DFT results

We ran MACE-MPA-0 (machine-learned potential) on Na2CuSbS4 (Amm2) (-3% (001) biaxial strain) (remark: doubtful: it relaxed to a cell whose proportions differ from the given one's by over 8%) and found that its cell volume per atom is 25.6 Å³/atom.